crystal & case & functional & remark & result \\
\hline
Ru(Me-amd)2(CO)2 adsorbed on Ru(0001) precovered with 10.1 H per nm² & 1.59 nm² cell, Me-amd: N,N'-dimethylacetamidinate & r²SCAN+rVV10//rev-vdW-DF2 & the same calculation in rev-vdW-DF2 missed its lab check on clean surfaces; the search may have missed a lower arrangement of the layer & chemisorption or physisorption energy (negative if bound) -3.60 eV; adsorption energy difference from the bare surface (positive if weaker) 0.70 eV \\
BH₂F/Mo(111) adsorption system & - & rev-vdW-DF2 & - & zero-point energy change on adsorption (ΔZPE) 0 eV; q_Bader(ads) -0.91 e; Δφ on adsorption at 1.2 nm² per adsorbate 0.11 eV; top harmonic vibrational frequency of the adsorbed species 1778 1/cm \\